Cu2CdSiTe3S (Pc) by DFT (LDA) (remark: doubtful: it includes the strain energy of another functional's geometry) => alloy formation enthalpy from the Pmn21 parent compounds Cu2CdSiS4 and Cu2CdSiTe4 22.79 meV/atom
ordered Cu2CdSiTe1.5S2.5 (Pm) by DFT-PBEsol => alloy formation enthalpy from the Pmn21 parent compounds Cu2CdSiS4 and Cu2CdSiTe4 51.69 meV/atom